Ti2BC (space group Amm2) / DFT-LDA / D(E) averaged from about 0.4 eV below to about 0.4 eV above EF 0.389 states/eV per atom
InSbSe2 (space group P4/mmm) / r2SCAN meta-GGA / volume 26.0 A^3/atom
VCaSb2 (space group R3m) / optB86b-vdW / net spin moment 0.40 Bohr magnetons per atom
MgCaRb2As2 (space group P-4m2) / SOGGA / E_form -0.70 eV/atom